Within DFT (r2SCAN), scheelite-type barium tungstate ((001) plane strained biaxially by +2%) is found to have a theoretical bandgap of 5.22 eV.
Within PET-OMAD-S (machine-learned potential), Hf₂SnSb₃ [P-4m2] (biaxially strained by +2.25% in the (100) plane, cell otherwise fixed) is found to have a wavenumber of the lowest-lying optical phonon at the Brillouin zone centre (negative if imaginary) of 61.75 cm⁻¹.